GGA-PBEsol run on orthorhombic ZrTiSi4 [Pmmn, orthorhombic], (010) surface, 7.2 Å thick film finished: DOS near E_F (about ±0.2 eV) = 0.358 states/eV per atom